amorphous In-Ga-Zn oxide (In:Ga:Zn = 5:1:6), Zn atom (bonded to 4 O; 3.50 Å from the defect) at an O vacancy holding one H (charge +1; as H on metal; the missing O was bonded to 1 In, 1 Ga and 2 Zn; nearest metals Zn at 1.9 Å, In at 2.0 Å, Ga at 2.9 Å, Zn at 3.5 Å and Zn at 3.6 Å); HSE06 on r²SCAN geometries (remark: such values missed their lab check; a learned potential made the glass; includes a lasting rearrangement of the glass); ⁶⁷Zn quadrupolar coupling constant C_Q: 26.6 MHz
AlN (wurtzite), Sc content 50% of cation sites, (0001) film, -1% epitaxial strain, one Al24Sc24N48 SQS supercell, single-domain state; r2SCAN meta-GGA (remark: not checked against measurements); elastic tensor component C11: 288 GPa; elastic tensor component C12: 159 GPa; elastic tensor component C13: 139 GPa; elastic tensor component C33: 150 GPa; elastic tensor component C44: 103 GPa
two-atom system of uncharged In and Os in free space, CM-frame energies, classical scattering off the repulsive wall of the lowest electronic state found; scalar-relativistic ωB97M-V (remark: not checked against measurements); σ_MT(E = 100 eV): 5.53 Å²; σ_MT(E = 300 eV): 3.59 Å²; σ_MT(E = 1000 eV): 2.08 Å²; σ_MT(E = 3000 eV): 1.18 Å²
α-cristobalite SiO2(101) with 4.9 single silanols per nm², C atom (in C13H17HfO; bonded to 3 H and O) of the adsorbed product of the step O-H* + Hf(MeCp)2Me(OMe) → O-Hf(MeCp)2(OMe)* + CH4, coverage 0.61 per nm²; HSE06 ΔSCF on r²SCAN+rVV10 geometries (remark: its lab check passed, but had no case like this; the product may have lower forms); C 1s core-electron binding energy (CEBE) from the adsorbate-free substrate's vacuum level on a scale anchored to one measured line: 292.01 eV
gaseous Sn(O)Me2, name: dimethyloxotin; ωB97M-V//ωB97X-D3(BJ) (remark: not checked against measurements; the ion is at best metastable); adiabatic ionization potential: 8.13 eV
normal Si-Si bond close to the Si(110)/SiO2 interface in model 2, 1.8 Å inside Si, measured from interface 2, 1 O + 3 Si bonded; r2SCAN meta-GGA (remark: one site in one model; shallow levels aren't counted); charge state of lowest formation energy over the whole Si band gap: 0.00 e
interstitial molecular N2 in amorphous In-Ga-Zn-O with In:Ga:Zn of 2:1:1, Fermi level at the CBM, referenced to gas-phase N2; HSE06 hybrid DFT (remark: a learned potential made the glass; not checked against measurements; without dispersion); standard deviation σ of ΔE_f(q = 0) over sites adjoining voids: 0.68 eV
polar orthorhombic Hf0.5Zr0.5O2 (space group Pca2_1) with 6.25% of the cations replaced by Ga and 3.12% of the anions replaced by F, zero stress, single Hf15Zr15Ga2O62F2 SQS, single domain, axis 1 ∥ long axis, axis 3 ∥ P (fluorite reference); r²SCAN+rVV10 (remark: not checked against measurements); piezoelectric tensor element e33: -1.58 C/m2; piezoelectric tensor element e31: -2.11 C/m2; piezoelectric tensor element e32: -1.71 C/m2; piezoelectric tensor element e15: -0.45 C/m2; piezoelectric tensor element e24: 0.72 C/m2
atomic O adsorbed on Ru(0001) precovered with 1.3 dmbd per nm², 1.59 nm² cell, dmbd: 2,3-dimethylbutadiene; rev-vdW-DF2 (remark: this method missed its lab check on clean surfaces); formation energy w.r.t. H2O(g) + H2(g): -0.69 eV
fluorinated wurtzite ZnO(0001), with 5.6 bridging F per nm²; r²SCAN+rVV10 (remark: the slab has an unscreened polarization field; a thin slab's edges, which may be those of its other face); valence band edge position vs. vacuum: -6.82 eV; vacuum-aligned conduction band minimum: -5.19 eV
gas-phase reaction TaEt5 + H2S → TaEt4(SH) + C2H6; CCSD(T)//PBE0-D3(BJ) (remark: not checked against measurements); molar enthalpy of reaction, Δ_rH_m, at 298 K: -133.9 kJ mol⁻¹
clean InP(110) slab, surface In atom (bonded to 3 P, and to Cl of the adsorbate; 0.2 Å below the adsorbate-free surface's top heavy atom) beside reacted Cl2 (split into Cl (on In) and Cl (on P)), adsorbate coverage of 0.68 per nm²; PBEsol ΔSCF on r²SCAN+rVV10 geometries (remark: its lab check passed, but had no case like this; its calibration, in a metal, may not carry over; other products may be lower); In 3d5/2 core-electron binding energy (CEBE) from the adsorbate-free substrate's vacuum level on a scale anchored to one measured line: 449.13 eV
amorphous RuO2 film on Ru(0001) bearing 3.8 OH/nm² (model of the native oxide on Ru), reaction [C4H9S]* + Ru(tmm)(CO)3 → [C4H9S]Ru(tmm)(CO)2* + CO (Ru(tmm)(CO)3 = tricarbonyl(trimethylenemethane)ruthenium) at a full inhibitor layer of butanethiol (bound by BuSH + OH* → C4H9S* + H2O; 3.8 per nm²), less one molecule per cell,, lateral cell area 1.57 nm², under 10 Pa of gas; transition-state theory on r²SCAN+rVV10 (remark: not checked against measurements; an unconfirmed saddle; its electronic state is in doubt; one patch of a glass that a learned potential made; the reference layer relaxed to a lower form; with estimated vibrations); base-10 logarithm of the per-site net rate in s⁻¹ at 150 °C, assuming no competing reactions: -18.8; base-10 logarithm of the per-site net rate in s⁻¹ at 250 °C, assuming no competing reactions: -15.5; base-10 logarithm of the per-site net rate in s⁻¹ at 350 °C, assuming no competing reactions: -13.2
amorphous WO3 with 4.1 OH/nm² (model of the native oxide on W), reaction Ru(tmm)(CO)3 → Ru(tmm)(CO)2* + CO (Ru(tmm)(CO)3 = tricarbonyl(trimethylenemethane)ruthenium) at a full inhibitor layer of acetic acid (bound by AcOH + OH* → C2H3O2* + H2O; 3.4 per nm²), less one molecule per cell,, lateral cell area 1.46 nm², under 10 Pa of gas; transition-state theory on HSE06-D3(BJ)//r²SCAN+rVV10 (remark: not checked against measurements; from a constrained structure, not a true saddle; one patch of a glass that a learned potential made; the separated products may be too high; with estimated vibrations); base-10 logarithm of the per-site net rate in s⁻¹ at 150 °C, assuming no competing reactions: -15.5; base-10 logarithm of the per-site net rate in s⁻¹ at 250 °C, assuming no competing reactions: -12.7; base-10 logarithm of the per-site net rate in s⁻¹ at 350 °C, assuming no competing reactions: -10.7
adsorbate-free (100) surface of Si0.5Ge0.5 with p(2×2)-ordered tilted dimers, surface Si atom (bonded to 2 Si and Ge, and to O of the adsorbate; 0.7 Å below the adsorbate-free surface's top heavy atom) beside intact adsorbed MeOH, adsorbate coverage of 0.82 per nm²; r²SCAN+rVV10 (remark: one random arrangement of the alloy); Si–Si bond length: 2.36 angstrom; Si-Ge bond distance: 2.49 angstrom; substrate–adsorbate bond distance d(Si–O): 1.91 angstrom
the gas-phase dissociative electron attachment e⁻ + CO(OH)2 → HOCO2 + H⁻, parent molecule: carbonic acid; B2GP-PLYP-D3(BJ)//ωB97X-D3(BJ) (remark: not checked against measurements); thermochemical reaction threshold ΔE(0 K): 4.21 eV